With r2SCAN+rVV10, we obtain for Ga₂TeSe₂ (space group Cc) a formation enthalpy of -0.57 eV/atom.
With r2SCAN+rVV10, we obtain for AgBa₆O₂ (space group R3̄) a formation enthalpy of -1.14 eV/atom.
Calculations on AuPd (space group R3̄m) with r2SCAN+rVV10 yield a formation enthalpy of -0.07 eV/atom.
With r²SCAN, we obtain for Ni₄ErB (space group P6/mmm) a formation enthalpy of -0.50 eV/atom.
With r²SCAN, we obtain for Cd₂HgTe₃ (space group P3m1) a formation enthalpy of -0.44 eV/atom.
With r2SCAN+rVV10, we obtain for MgSbO₂Cl (space group P2₁/m) a formation enthalpy of -2.03 eV/atom.
With r²SCAN, we obtain for Ir₇Cr (space group Fm3̄m) a formation enthalpy of -0.13 eV/atom.
Calculations on double perovskite Ca₃TeO₆ with r2SCAN+rVV10 yield a formation enthalpy of -2.69 eV/atom.
With r²SCAN, we obtain for AgMg₂Sc (space group F4̄3m) a formation enthalpy of -0.15 eV/atom.
With r2SCAN+rVV10, we obtain for Bi₂AgKO₄ (space group C2) a formation enthalpy of -1.17 eV/atom.
With r2SCAN+rVV10, we obtain for Zn₂TeS (space group I4̄2d) a formation enthalpy of -0.72 eV/atom.
With r²SCAN, we obtain for NaCl-type TiB a formation enthalpy of -0.38 eV/atom. Experimentally, TiB (Pnma) has a formation enthalpy of -160.25 kJ/mol (298 K).